Calculated properties

DFT-r2SCAN predicts that a freestanding sheet of ordered GaTe$_{0.5}$Se$_{0.5}$ has a harmonic mean of the directional hole effective masses of 0.207 m0 and an average in-plane Young's modulus Y$_{2D}$ of 70.72 N/m.
r²SCAN+rVV10 gives GeSc$_{4}$Te$_{7}$ (space group P$\bar{3}$m1) a harmonic mean of the directional hole effective masses of 0.444 m0, a shear modulus (VRH average) of 20.49 GPa, a VRH-averaged elastic modulus E of 50.67 GPa, an elastic constant C$_{11}$ of 79.13 GPa and an elastic constant C$_{12}$ of 19.52 GPa.
DFT (LDA) gives InAlN2 (space group Cm) a harmonic mean of the directional hole effective masses of 0.422 m0.
DFT-r2SCAN gives YScGaN$_{3}$ (space group P3m1) a harmonic mean of the directional hole effective masses of 0.658 m0, a shear modulus (VRH average) of 82.45 GPa, a VRH-averaged elastic modulus E of 217.0 GPa, an elastic constant C$_{11}$ of 354.9 GPa and an elastic constant C$_{12}$ of 141.0 GPa.
DFT-PBE gives ordered Sn$_{0.5}$Si$_{0.5}$Se$_{2}$ (space group C2) ((010) plane strained biaxially by -1.5%) (remark: doubtful) a harmonic mean of the directional hole effective masses of 1.095 m0.
GLLB-SC gives ordered Ga$_{0.5}$Al$_{0.5}$N (space group Cm) ((100) plane strained biaxially by -1.2%) a harmonic mean of the directional hole effective masses of 0.668 m0.
PBE+U gives ordered Ba$_{0.5}$Sr$_{0.5}$TiO$_{3}$ (space group R3m) ((0001) plane strained biaxially by +2%) a harmonic mean of the directional hole effective masses of 1.240 m0.
DFT-PBE predicts that LiTaN$_{2}$ (space group R$\bar{3}$m) has a harmonic mean of the directional hole effective masses of 0.367 m0.
LAK predicts that HfZrO4 (space group R-3m) has a harmonic mean of the directional hole effective masses of 0.725 m0.
PBE+D3(BJ) predicts that Ga$_{2}$AlBAs$_{4}$ (space group Pm) ([100] axis strained uniaxially by +1.5%) has a harmonic mean of the directional hole effective masses of 0.138 m0, an E$_{strain}$ of 1.459 meV/atom and an applied uniaxial stress (σ > 0 for tension) of 1.572 GPa.
DFT-PBEsol predicts that GeC$_{3}$O$_{8}$ (space group C2) has a harmonic mean of the directional hole effective masses of 2.056 m0, a shear modulus (VRH average) of 77.15 GPa, a VRH-averaged elastic modulus E of 180.6 GPa, a Poisson's ratio ν$_{H}$ in the Hill approximation of 0.171 and a longitudinal sound speed in the polycrystalline material of 7.258 km/s.
RPBE predicts that CaPbZr$_{2}$O$_{6}$ (space group Amm2) has a harmonic mean of the directional hole effective masses of 0.697 m0.
DFT-PBEsol predicts that mullite-type Bi$_{2}$Al$_{4}$O$_{9}$ ((001) plane strained biaxially by -2.25%) has a harmonic mean of the directional hole effective masses of 1.911 m0, an E$_{strain}$ of 9.777 meV/atom and a half-trace of the in-plane stress tensor (compression negative) of -5.670 GPa.
DFT-PBE gives a freestanding sheet of Sb$_{2}$STe$_{2}$ a harmonic mean of the directional hole effective masses of 0.337 m0.
DFT-PBEsol gives ordered AlSb$_{0.5}$As$_{0.5}$ (space group P$\bar{4}$m2) a harmonic mean of the directional hole effective masses of 0.185 m0, a shear modulus (VRH average) of 33.18 GPa, a VRH-averaged elastic modulus E of 84.39 GPa, an elastic constant C$_{11}$ of 112.5 GPa and an elastic constant C$_{12}$ of 26.22 GPa.
DFT-PBEsol predicts that Sc$_{2}$AlN$_{3}$ (space group Imm2) has a harmonic mean of the directional hole effective masses of 2.058 m0, a shear modulus (VRH average) of 53.22 GPa, a VRH-averaged elastic modulus E of 143.9 GPa, a Poisson's ratio ν$_{H}$ in the Hill approximation of 0.352 and a longitudinal sound speed in the polycrystalline material of 8.272 km/s.
DFT-PBE gives GeTeO$_{4}$ (space group Cmmm) a harmonic mean of the directional hole effective masses of 0.550 m0.
DFT-PBE gives KAlF$_{4}$ (space group I$\bar{4}$m2) a harmonic mean of the directional hole effective masses of 4.200 m0, a shear modulus (VRH average) of 4.55 GPa, a VRH-averaged elastic modulus E of 12.57 GPa, an elastic constant C$_{11}$ of 30.95 GPa and an elastic constant C$_{12}$ of 22.26 GPa.
DFT-PBEsol gives Cs$_{4}$BaBr$_{6}$ (space group R$\bar{3}$c) ([11$\bar{2}$0] axis strained uniaxially by +1.2%) (remark: doubtful) a harmonic mean of the directional hole effective masses of 1.711 m0.
DFT-PBE gives Mg$_{4}$Cd$_{3}$O$_{7}$ (space group R$\bar{3}$m) (fixed Mg$_{4}$Zn$_{3}$O$_{7}$ cell) a harmonic mean of the directional hole effective masses of 1.116 m0.
GLLB-SC predicts that ordered GaP$_{0.5}$As$_{0.5}$ (space group Cm) (uniaxially strained by +1.6% along [001], zero transverse strain) has a harmonic mean of the directional hole effective masses of 0.207 m0.
rVV10 predicts that h-BN (space group P6$_{3}$/mmc) ((0001) plane strained biaxially by -2%) (remark: doubtful) has a harmonic mean of the directional hole effective masses of 0.935 m0.
PBE+D3(BJ) gives Ga$_{3}$NSe$_{3}$ (space group P$\bar{6}$2m) (under 3 GPa) a harmonic mean of the directional hole effective masses of 0.931 m0.
DFT-PBE gives LiAgCl$_{2}$ (space group R$\bar{3}$m) ([0001] axis strained uniaxially by -1%) a harmonic mean of the directional hole effective masses of 1.076 m0, an E$_{strain}$ of 0.290 meV/atom and an applied uniaxial stress (σ > 0 for tension) of -0.338 GPa.